Task: estimate the r²SCAN+SOC result for a tetragonal Pt4Cu5(001) slab (I4/mmm) (slab thickness = 5.7 Å).
Answer: workfunction 5.2 eV

Task: estimate the PBEsol result for an orthorhombic ordered Hg0.5Zn0.5S(010) slab (Pmc21) (slab thickness = 20.7 Å).
Answer: surface energy per unit area 0.3 J/m^2

Q: What does PBEsol give for rhombohedral La8As3Se5 (R-3m)?
A: The density of states N(E) averaged over approximately EF ± 0.4 eV is 0.482 states/eV per atom.

Q: What does PBEsol give for neutral V_Pt in orthorhombic Co4PtNi (Pmm2) (36-atom simulation cell)?
A: The density of states N(E) averaged over approximately EF ± 0.4 eV is 1.144 states/eV per atom, the spin polarization near EF is -59.11 %, the total spin magnetic moment of the cell is 46.32 μB and the maximum local spin moment is 1.807 μB.

Task: estimate the LDA result for neutral V_Hg (site 1 of 3) in monoclinic CdHg3Zn2S6 (Cm) (36-atom supercell, referenced to the pure elements).
Answer: E_form 2.6 eV

Q: What does HSE06 give for tetragonal CoCu3Al4 (P4/mmm)?
A: The total magnetic moment per atom is 0.1 μB per atom.

Task: estimate the rev-vdW-DF2 result for a trigonal Mg2ScPd2(10-10) slab (P-3m1) (slab thickness = 11.7 Å) (remark: doubtful: it includes the strain energy of another functional's geometry).
Answer: surface energy per unit area 1.3 J/m^2

Q: What does r²SCAN+D3(BJ) give for a 2D form of monoclinic ZrMoSe4 (Cm) (layer number N = 1)?
A: The formation enthalpy is -0.9 eV/atom.

Task: estimate the N12-SX result for In substituting for Ga (next to 2 As and 2 P) in Ga5P2As2Sb (C2) (1 in 15).
Answer: computed largest eigenvalue gap in the neighborhood of the Fermi level 1.690 eV and computed HOMO-LUMO gap 1.690 eV

Q: What does r2SCAN give for Ru substituting for Rh in La2RhAs2 (P63/mmc) (1 in 6)?
A: The unit-cell edge length a is 4.258 angstrom, the unit cell dimension c is 15.93 angstrom, the average distance from the dopant site to its 3 nearest neighbors is 2.494 angstrom and the ΔV_atom/V_atom is -0.122 %.

Task: estimate the MS1 result for a thin (0001)-oriented layer of CoNi3Cu2 (~12 Å thick, outermost Ni replaced by Pt).
Answer: workfunction 5.5 eV

Task: estimate the PET-OMat-S (machine-learned potential) result for monoclinic TaV2N (C2/m).
Answer: mean atomic volume 13 Å³/atom

Task: estimate the PBEsol result for Ag_Pt in monoclinic MnFe2Pt2Ni (P2/m) (site fraction 1/16).
Answer: substitution energy E_sub 1.5 eV

Task: estimate the PBEsol result for a rocksalt silver monobromide(001) slab (Fm-3m) (slab thickness = 14.2 Å).
Answer: surface energy per unit area 0.2 J/m^2

Q: What does rVV10 give for Nb substituting for Mo in V2WMoTe8 (P3m1) (1 in 4) (remark: doubtful: the moment doesn't fit the electron count, so bands are partly filled on this k-mesh)?
A: The total spin magnetic moment of the cell is 7.564 μB and the maximum local spin moment is 1.037 μB.

Task: estimate the PBEsol result for the (100) surface of BaAg2Sn2 (I4/mmm) (7.2 Å film).
Answer: surface energy per unit area 0.8 J/m^2